## intermetallic Ti3MoIr(001) slab (space group Cmcm), slab thickness = 8.8 Å
DFT (r2SCAN) results
⟨d<sub>NN</sub>⟩: 2.582 Å
film thickness t from the outermost nuclear positions: 6.581 Å
shortest interatomic contact: 2.523 Å